{"formula": "Al3Sc", "sg": "Pm-3m", "case": "interstitial N next to a vacancy of Al", "xc": "r2SCAN + defect scattering theory", "remark": "not checked against measurements", "Δρ0/c in the dilute limit [μΩ cm per at.%]": 20.4}